First-principles data

We ran r2SCAN+rVV10 on Na₄BeP₂ (R3̄m) and found that its formation enthalpy is -0.50 eV atom⁻¹. We ran r2SCAN+rVV10 on RbCu₂TaSe₄ (Ama2) and found that its formation enthalpy is -0.85 eV atom⁻¹. We ran r2SCAN+rVV10 on Ca2SbCl (R-3m) and found that its formation enthalpy is -1.74 eV atom⁻¹. We ran r²SCAN on NaTlSe₂ (R3̄m) and found that its formation enthalpy is -0.66 eV atom⁻¹. We ran r²SCAN on Cs₂LiLuI₆ (Fm3̄m) and found that its formation enthalpy is -1.64 eV atom⁻¹. We ran r²SCAN on rubidium hexafluorostannate(IV) (P3̄m1) and found that its formation enthalpy is -3.00 eV atom⁻¹. We ran r²SCAN on NaZnP (P6₃/mmc) and found that its formation enthalpy is -0.55 eV atom⁻¹. In the lab, Na2CO3 (C2/m) shows a formation enthalpy of -1130.7 kJ/mol (298.15 K). We ran HSE06 on disodium carbonate (P6₃/mmc) and found that its formation enthalpy is -1.77 eV atom⁻¹.